Simulation summary

| formula | space group | theory | result |
|---|---|---|---|
| Bi$_{3}$In$_{3}$Y$_{10}$ | P$\bar{6}$2m, hexagonal | r²SCAN | yttrium 4d occupation number per atom 2.0; barycentre of the filled part of the Y 4d band referenced to the Fermi energy -1.58 eV; indium 5s occupation number per atom 1.2; barycentre of the filled part of the In 5s band referenced to the Fermi energy -5.57 eV; indium 5p occupation number per atom 2.7; barycentre of the filled part of the In 5p band referenced to the Fermi energy -1.43 eV |
| InAu$_{4}$Ba$_{5}$ | P4/mmm, tetragonal | r²SCAN | indium 5p occupation number per atom 2.8; barycentre of the filled part of the In 5p band referenced to the Fermi energy -0.93 eV |
| Ru$_{2}$MnV$_{5}$ | I4/mmm, tetragonal | r²SCAN | vanadium 3d occupation number per atom 3.9; barycentre of the filled part of the V 3d band referenced to the Fermi energy -2.20 eV; manganese 3d occupation number per atom 5.9; barycentre of the filled part of the Mn 3d band referenced to the Fermi energy -2.37 eV; ruthenium 4d occupation number per atom 7.3; barycentre of the filled part of the Ru 4d band referenced to the Fermi energy -3.47 eV |
| Np$_{2}$UCs$_{3}$S$_{6}$ | C2/m, monoclinic | r²SCAN+rVV10 | cesium 5p occupation number per atom 5.9; barycentre of the filled part of the Cs 5p band referenced to the Fermi energy -10.27 eV; uranium 6d occupation number per atom 2.0; uranium 5f occupation number per atom 3.1; barycentre of the filled part of the U 5f band referenced to the Fermi energy -0.51 eV; neptunium 6d occupation number per atom 1.9 |
| Y8ZnP3Te4 | R-3m | r²SCAN+rVV10 | yttrium 4d occupation number per atom 2.1; zinc 3d occupation number per atom 9.9; barycentre of the filled part of the Zn 3d band referenced to the Fermi energy -7.09 eV; phosphorus 3p occupation number per atom 4.0; barycentre of the filled part of the P 3p band referenced to the Fermi energy -3.18 eV; tellurium 5s occupation number per atom 1.6 |
| Cu$_{7}$SrO$_{12}$ | Im$\bar{3}$, cubic | r²SCAN | copper 3d occupation number per atom 9.0; barycentre of the filled part of the Cu 3d band referenced to the Fermi energy -3.28 eV; oxygen 2p occupation number per atom 5.0; barycentre of the filled part of the O 2p band referenced to the Fermi energy -3.06 eV |
| Ga$_{2}$Co$_{5}$Ti | I4/mmm, tetragonal | r²SCAN | titanium 3d occupation number per atom 3.0; barycentre of the filled part of the Ti 3d band referenced to the Fermi energy -2.62 eV; cobalt 3d occupation number per atom 7.8; barycentre of the filled part of the Co 3d band referenced to the Fermi energy -2.62 eV; gallium 4s occupation number per atom 1.1; barycentre of the filled part of the Ga 4s band referenced to the Fermi energy -7.62 eV |
| Lu3TaO7 | P-1 | r²SCAN | lutetium 5d occupation number per atom 1.2; occupied Lu 5d band centre relative to the VBM -2.89 eV; lutetium 4f occupation number per atom 14; occupied Lu 4f band centre relative to the VBM -1.92 eV; tantalum 5d occupation number per atom 2.3; occupied Ta 5d band centre relative to the VBM -4.28 eV |
| TiMnAs2 | P-3m1 | r²SCAN | arsenic 4p occupation number per atom 4.0; barycentre of the filled part of the As 4p band referenced to the Fermi energy -3.46 eV |
| Rh$_{3}$Nb$_{2}$MgSb$_{3}$ | Cc, monoclinic | r²SCAN | antimony 5p occupation number per atom 3.7; occupied Sb 5p band centre relative to the VBM -3.40 eV |
| YMnO$_{3}$ (YMO) | P2$_{1}$/c, monoclinic | r²SCAN+U | yttrium 4d occupation number per atom 1.2; occupied Y 4d band centre relative to the VBM -3.34 eV; manganese 3d occupation number per atom 4.9; occupied Mn 3d band centre relative to the VBM -3.32 eV; oxygen 2p occupation number per atom 5.0; occupied O 2p band centre relative to the VBM -2.85 eV |
| C$_{16}$H$_{28}$N$_{2}$NiO$_{8}$ | P$\bar{1}$, triclinic | r²SCAN+rVV10 | nitrogen 2p occupation number per atom 3.4; occupied N 2p band centre relative to the VBM -5.55 eV; hydrogen 1s occupation number per atom 0.7; occupied H 1s band centre relative to the VBM -6.12 eV; nickel 3d occupation number per atom 8.3; occupied Ni 3d band centre relative to the VBM -2.08 eV |
| Ba$_{3}$BO$_{3}$Br$_{3}$ | P$\bar{1}$, triclinic | r²SCAN+rVV10 | bromine 4p occupation number per atom 5.8; occupied Br 4p band centre relative to the VBM -1.53 eV |
| Cd$_{2}$Tl$_{5}$Cl$_{12}$ | C2/m, monoclinic | r²SCAN+rVV10 | thallium 6s occupation number per atom 1.7; barycentre of the filled part of the Tl 6s band referenced to the Fermi energy -3.67 eV; thallium 6p occupation number per atom 0.9; cadmium 4d occupation number per atom 10; barycentre of the filled part of the Cd 4d band referenced to the Fermi energy -7.42 eV; chlorine 3p occupation number per atom 5.5 |
| Ti$_{3}$ZrCa$_{4}$Ge$_{4}$O$_{20}$ | P$\bar{1}$, triclinic | r²SCAN | germanium 4p occupation number per atom 1.0; occupied Ge 4p band centre relative to the VBM -4.00 eV; oxygen 2p occupation number per atom 5.0; occupied O 2p band centre relative to the VBM -2.14 eV |
| InScGeBr$_{6}$ | P312, trigonal | r²SCAN+rVV10 | germanium 4p occupation number per atom 1.6; bromine 4p occupation number per atom 5.3; occupied Br 4p band centre relative to the VBM -2.77 eV |
| U$_{2}$AgNa$_{2}$Se$_{6}$ | C2/m, monoclinic | r²SCAN+rVV10 | silver 4d occupation number per atom 9.9; occupied Ag 4d band centre relative to the VBM -3.52 eV; uranium 6d occupation number per atom 2.5; uranium 5f occupation number per atom 2.8; occupied U 5f band centre relative to the VBM -1.16 eV; selenium 4p occupation number per atom 4.5 |
| AuCuRhMg$_{3}$Y$_{3}$ | P$\bar{6}$, hexagonal | r²SCAN | yttrium 4d occupation number per atom 2.3; barycentre of the filled part of the Y 4d band referenced to the Fermi energy -1.94 eV; rhodium 4d occupation number per atom 8.6; barycentre of the filled part of the Rh 4d band referenced to the Fermi energy -2.44 eV; copper 3d occupation number per atom 9.8; barycentre of the filled part of the Cu 3d band referenced to the Fermi energy -3.21 eV |
| RuSe | P4/nmm, tetragonal | r²SCAN+rVV10 | ruthenium 4d occupation number per atom 7.3; barycentre of the filled part of the Ru 4d band referenced to the Fermi energy -2.58 eV; selenium 4p occupation number per atom 4.1; barycentre of the filled part of the Se 4p band referenced to the Fermi energy -4.91 eV |
| ZnAu$_{2}$Mg | I$\bar{4}$m2, tetragonal | r²SCAN | gold 5d occupation number per atom 9.8; barycentre of the filled part of the Au 5d band referenced to the Fermi energy -5.11 eV; zinc 3d occupation number per atom 10; barycentre of the filled part of the Zn 3d band referenced to the Fermi energy -7.79 eV |
| Ir$_{2}$RhCo$_{2}$Ca$_{2}$B$_{4}$ | Fmmm, orthorhombic | r²SCAN | boron 2p occupation number per atom 2.6; barycentre of the filled part of the B 2p band referenced to the Fermi energy -3.88 eV |
| C20H10F8N2 | P21 | r²SCAN+rVV10 | carbon 2p occupation number per atom 2.5; occupied C 2p band centre relative to the VBM -6.02 eV; hydrogen 1s occupation number per atom 0.6; occupied H 1s band centre relative to the VBM -6.95 eV; nitrogen 2p occupation number per atom 4.1; occupied N 2p band centre relative to the VBM -6.09 eV |
| C26H24Br2CoN4O8 | P-1 | r²SCAN+rVV10 | carbon 2p occupation number per atom 2.5; occupied C 2p band centre relative to the VBM -5.85 eV; oxygen 2p occupation number per atom 4.8; occupied O 2p band centre relative to the VBM -4.50 eV; bromine 4p occupation number per atom 5.0; occupied Br 4p band centre relative to the VBM -3.22 eV |
| FeSr$_{2}$TeO$_{6}$ | P$\bar{1}$, triclinic | r²SCAN+U | iron 3d occupation number per atom 6.2; occupied Fe 3d band centre relative to the VBM -3.51 eV; tellurium 5s occupation number per atom 0.7; occupied Te 5s band centre relative to the VBM -10.91 eV; tellurium 5p occupation number per atom 1.2; occupied Te 5p band centre relative to the VBM -7.02 eV |